oxygen adsorbed on a single atomic layer of platinum over silver on tantalum (110) subjected to +3.4% strain
functional: PET-MAD (a learned potential)
adsorption energy of atomic oxygen at 1/4 monolayer coverage: -3.12 eV
incremental adsorption energy of O from 1/4 to 1/2 ML coverage: -2.23 eV
adsorption energy of oxygen on increasing the coverage from 1/2 to 1 ML: -0.621 eV
perpendicular O–substrate stretch at θ = 1/4 ML: 287 cm-1

oxygen adsorbed on a single atomic layer of nickel over rhodium on copper (111) subjected to +1.4% strain
functional: HSE06 (our DFT code)
adsorption energy of atomic oxygen at 1/4 monolayer coverage: -2.28 eV
incremental adsorption energy of O from 1/4 to 1/2 ML coverage: -0.755 eV
adsorption energy of oxygen on increasing the coverage from 1/2 to 1 ML: -0.0311 eV
work-function change Δφ at 1/4 monolayer: 1.02 eV

O/Pt(111) system at an applied strain of +2.5%
functional: the mean of r2SCAN and BEEF-vdW
adsorption energy of atomic oxygen at 1/4 monolayer coverage: -1.30 eV
incremental adsorption energy of O from 1/4 to 1/2 ML coverage: -0.859 eV
adsorption energy of oxygen on increasing the coverage from 1/2 to 1 ML: 0.17 eV
perpendicular O–substrate stretch at θ = 1/4 ML: 425 cm-1
E(swapped) − E(unswapped) for the top two layers under oxygen: 0.00 eV atom⁻¹

O/Al(111) system at an applied strain of +3%
functional: r2SCAN (our DFT code)
adsorption energy of atomic oxygen at 1/4 monolayer coverage: -4.45 eV
incremental adsorption energy of O from 1/4 to 1/2 ML coverage: -5.04 eV
work-function change Δφ at 1/4 monolayer: 0.18 eV
perpendicular O–substrate stretch at θ = 1/4 ML: 391 cm-1

oxygen on Th(111) at -3% strain
functional: PET-MAD (a learned potential)
adsorption energy of atomic oxygen at 1/4 monolayer coverage: -6.10 eV
incremental adsorption energy of O from 1/4 to 1/2 ML coverage: -6.28 eV
adsorption energy of oxygen on increasing the coverage from 1/2 to 1 ML: -6.18 eV
perpendicular O–substrate stretch at θ = 1/4 ML: 362 cm-1

oxygen on a monolayer of Mo on Pd on Pt(111)
functional: the mean of r2SCAN and BEEF-vdW
adsorption energy of atomic oxygen at 1/4 monolayer coverage: -4.16 eV
incremental adsorption energy of O from 1/4 to 1/2 ML coverage: -4.12 eV
E(swapped) − E(unswapped) for the top two layers under oxygen: 0.64 eV atom⁻¹

O adsorbed on a Re/Ru/Re(0001) sandwich structure strained by +2%
functional: PET-MAD (a learned potential)
adsorption energy of atomic oxygen at 1/4 monolayer coverage: -4.79 eV
incremental adsorption energy of O from 1/4 to 1/2 ML coverage: -4.73 eV
adsorption energy of oxygen on increasing the coverage from 1/2 to 1 ML: -3.95 eV
perpendicular O–substrate stretch at θ = 1/4 ML: 524 cm-1

O/Mg(0001) system at an applied strain of +0.8%
functional: PET-MAD (a learned potential)
adsorption energy of atomic oxygen at 1/4 monolayer coverage: -5.62 eV
incremental adsorption energy of O from 1/4 to 1/2 ML coverage: -5.87 eV
adsorption energy of oxygen on increasing the coverage from 1/2 to 1 ML: -5.95 eV
perpendicular O–substrate stretch at θ = 1/4 ML: 273 cm-1

O/Ir(111) system at an applied strain of +3.5%
functional: HSE06 (our DFT code)
adsorption energy of atomic oxygen at 1/4 monolayer coverage: -1.68 eV
work-function change Δφ at 1/4 monolayer: 0.08 eV

O/Re(0001) system at an applied strain of -1.3%
functional: the mean of r2SCAN and BEEF-vdW
adsorption energy of atomic oxygen at 1/4 monolayer coverage: -3.47 eV
incremental adsorption energy of O from 1/4 to 1/2 ML coverage: -3.33 eV
adsorption energy of oxygen on increasing the coverage from 1/2 to 1 ML: -2.93 eV
work-function change Δφ at 1/4 monolayer: 0.14 eV
perpendicular O–substrate stretch at θ = 1/4 ML: 560 cm-1
E(swapped) − E(unswapped) for the top two layers under oxygen: 0.00 eV atom⁻¹

oxygen on a monolayer of Cu on Pd on V(110) at +4% strain
functional: PET-MAD (a learned potential)
adsorption energy of atomic oxygen at 1/4 monolayer coverage: -3.33 eV
incremental adsorption energy of O from 1/4 to 1/2 ML coverage: -2.05 eV
adsorption energy of oxygen on increasing the coverage from 1/2 to 1 ML: -0.866 eV
perpendicular O–substrate stretch at θ = 1/4 ML: 236 cm-1

O/Mo(110) system at an applied strain of +1%
functional: PET-MAD (a learned potential)
adsorption energy of atomic oxygen at 1/4 monolayer coverage: -5.10 eV
incremental adsorption energy of O from 1/4 to 1/2 ML coverage: -4.86 eV
adsorption energy of oxygen on increasing the coverage from 1/2 to 1 ML: -4.25 eV
perpendicular O–substrate stretch at θ = 1/4 ML: 471 cm-1

O* on Be(0001)
functional: r2SCAN (VASP)
adsorption energy of atomic oxygen at 1/4 monolayer coverage: -3.98 eV
incremental adsorption energy of O from 1/4 to 1/2 ML coverage: -3.73 eV
adsorption energy of oxygen on increasing the coverage from 1/2 to 1 ML: -1.95 eV
perpendicular O–substrate stretch at θ = 1/4 ML: 492 cm-1

oxygen chemisorbed on a one-atom-thick titanium overlayer on the (111) face of iridium at +4 percent strain
functional: the mean of r2SCAN and BEEF-vdW
adsorption energy of atomic oxygen at 1/4 monolayer coverage: -6.60 eV
work-function change Δφ at 1/4 monolayer: 0.20 eV
E(swapped) − E(unswapped) for the top two layers under oxygen: 1.1 eV atom⁻¹

oxygen on Pb(111)
functional: r2SCAN (VASP, free layers: 2, layers: 4)
adsorption energy of atomic oxygen at 1/4 monolayer coverage: -1.38 eV
incremental adsorption energy of O from 1/4 to 1/2 ML coverage: -1.40 eV
adsorption energy of oxygen on increasing the coverage from 1/2 to 1 ML: -1.61 eV
perpendicular O–substrate stretch at θ = 1/4 ML: 289 cm-1

oxygen on Pd(111) at +5% strain
functional: RPA (GPAW)
adsorption energy of atomic oxygen at 1/4 monolayer coverage: -1.47 eV
incremental adsorption energy of O from 1/4 to 1/2 ML coverage: -1.09 eV

O adsorbed on monolayer Al on Re(0001)
functional: the mean of r2SCAN and BEEF-vdW
adsorption energy of atomic oxygen at 1/4 monolayer coverage: -4.58 eV
incremental adsorption energy of O from 1/4 to 1/2 ML coverage: -4.27 eV
adsorption energy of oxygen on increasing the coverage from 1/2 to 1 ML: -4.75 eV
perpendicular O–substrate stretch at θ = 1/4 ML: 473 cm-1
E(swapped) − E(unswapped) for the top two layers under oxygen: 1.1 eV atom⁻¹

O adsorbed on a V/Ru/V(110) sandwich structure strained by -4.95%
functional: r2SCAN (VASP)
adsorption energy of atomic oxygen at 1/4 monolayer coverage: -5.56 eV
incremental adsorption energy of O from 1/4 to 1/2 ML coverage: -4.29 eV
adsorption energy of oxygen on increasing the coverage from 1/2 to 1 ML: -3.40 eV

O adsorbed on a Hf/Zr/Hf(0001) sandwich structure strained by +2%
functional: BEEF-vdW (Quantum ESPRESSO)
adsorption energy of atomic oxygen at 1/4 monolayer coverage: -6.05 eV
work-function change Δφ at 1/4 monolayer: -0.10 eV

O/Ir_2ML/Ru(0001) (+4% strain)
functional: PET-MAD (a learned potential)
adsorption energy of atomic oxygen at 1/4 monolayer coverage: -3.05 eV
incremental adsorption energy of O from 1/4 to 1/2 ML coverage: -2.50 eV
adsorption energy of oxygen on increasing the coverage from 1/2 to 1 ML: -1.63 eV
perpendicular O–substrate stretch at θ = 1/4 ML: 407 cm-1

O adsorbed on monolayer Mo on Pt(111)
functional: r2SCAN (VASP, four layers)
adsorption energy of atomic oxygen at 1/4 monolayer coverage: -4.37 eV
incremental adsorption energy of O from 1/4 to 1/2 ML coverage: -4.37 eV
adsorption energy of oxygen on increasing the coverage from 1/2 to 1 ML: -4.00 eV
work-function change Δφ at 1/4 monolayer: -0.30 eV
perpendicular O–substrate stretch at θ = 1/4 ML: 523 cm-1

oxygen adsorbed on a single atomic layer of iridium over palladium on copper (111) subjected to +5.2% strain
functional: PET-MAD (a learned potential, free layers: 5, layers: 8)
adsorption energy of atomic oxygen at 1/4 monolayer coverage: -3.54 eV
incremental adsorption energy of O from 1/4 to 1/2 ML coverage: -2.61 eV
adsorption energy of oxygen on increasing the coverage from 1/2 to 1 ML: -0.75 eV
perpendicular O–substrate stretch at θ = 1/4 ML: 567 cm-1

O adsorbed on monolayer Al on Ag(111)
functional: HSE06 (our DFT code)
adsorption energy of atomic oxygen at 1/4 monolayer coverage: -4.04 eV
incremental adsorption energy of O from 1/4 to 1/2 ML coverage: -4.85 eV

oxygen chemisorbed on a one-atom-thick platinum overlayer on the (111) face of silver at -3 percent strain
functional: PET-MAD (a learned potential)
adsorption energy of atomic oxygen at 1/4 monolayer coverage: -2.13 eV
incremental adsorption energy of O from 1/4 to 1/2 ML coverage: -1.24 eV
adsorption energy of oxygen on increasing the coverage from 1/2 to 1 ML: 0.108 eV
perpendicular O–substrate stretch at θ = 1/4 ML: 430 cm-1

O/Cu(111) system at an applied strain of +1%
functional: PET-MAD (a learned potential)
adsorption energy of atomic oxygen at 1/4 monolayer coverage: -2.75 eV
incremental adsorption energy of O from 1/4 to 1/2 ML coverage: -1.41 eV
adsorption energy of oxygen on increasing the coverage from 1/2 to 1 ML: 0.319 eV
perpendicular O–substrate stretch at θ = 1/4 ML: 464 cm-1

O/Nb(110) system at an applied strain of +4%
functional: PET-MAD (a learned potential)
adsorption energy of atomic oxygen at 1/4 monolayer coverage: -6.00 eV
incremental adsorption energy of O from 1/4 to 1/2 ML coverage: -5.84 eV
adsorption energy of oxygen on increasing the coverage from 1/2 to 1 ML: -5.29 eV
perpendicular O–substrate stretch at θ = 1/4 ML: 466 cm-1

O adsorbed on monolayer Zn on Os(0001)
functional: the mean of r2SCAN and BEEF-vdW
adsorption energy of atomic oxygen at 1/4 monolayer coverage: -1.93 eV
incremental adsorption energy of O from 1/4 to 1/2 ML coverage: -1.47 eV
adsorption energy of oxygen on increasing the coverage from 1/2 to 1 ML: 0.48 eV
work-function change Δφ at 1/4 monolayer: 0.70 eV
perpendicular O–substrate stretch at θ = 1/4 ML: 402 cm-1
E(swapped) − E(unswapped) for the top two layers under oxygen: 0.84 eV atom⁻¹

O adsorbed on a Tc/W/Tc(0001) sandwich structure strained by +5%
functional: r2SCAN (VASP, four layers)
adsorption energy of atomic oxygen at 1/4 monolayer coverage: -4.17 eV
incremental adsorption energy of O from 1/4 to 1/2 ML coverage: -4.08 eV
adsorption energy of oxygen on increasing the coverage from 1/2 to 1 ML: -2.88 eV
work-function change Δφ at 1/4 monolayer: 0.091 eV
perpendicular O–substrate stretch at θ = 1/4 ML: 486 cm-1

O adsorbed on a Re/Pt/Re(0001) sandwich structure strained by +4%
functional: PET-MAD (a learned potential)
adsorption energy of atomic oxygen at 1/4 monolayer coverage: -5.04 eV
incremental adsorption energy of O from 1/4 to 1/2 ML coverage: -4.83 eV
adsorption energy of oxygen on increasing the coverage from 1/2 to 1 ML: -3.95 eV
perpendicular O–substrate stretch at θ = 1/4 ML: 481 cm-1

oxygen on a monolayer of Ni on Ni on Pd(111) at +1.5% strain
functional: PET-MAD (a learned potential)
adsorption energy of atomic oxygen at 1/4 monolayer coverage: -3.99 eV
incremental adsorption energy of O from 1/4 to 1/2 ML coverage: -3.56 eV
adsorption energy of oxygen on increasing the coverage from 1/2 to 1 ML: -2.57 eV
perpendicular O–substrate stretch at θ = 1/4 ML: 377 cm-1

oxygen on V(110)
functional: RPA (GPAW)
adsorption energy of atomic oxygen at 1/4 monolayer coverage: -5.03 eV
incremental adsorption energy of O from 1/4 to 1/2 ML coverage: -4.55 eV
adsorption energy of oxygen on increasing the coverage from 1/2 to 1 ML: -3.48 eV

oxygen chemisorbed on a one-atom-thick rhenium overlayer on the (110) face of tungsten at -3 percent strain
functional: the mean of r2SCAN and BEEF-vdW
adsorption energy of atomic oxygen at 1/4 monolayer coverage: -3.25 eV
incremental adsorption energy of O from 1/4 to 1/2 ML coverage: -3.09 eV
adsorption energy of oxygen on increasing the coverage from 1/2 to 1 ML: -2.47 eV
work-function change Δφ at 1/4 monolayer: 0.15 eV
perpendicular O–substrate stretch at θ = 1/4 ML: 526 cm-1
E(swapped) − E(unswapped) for the top two layers under oxygen: -0.11 eV atom⁻¹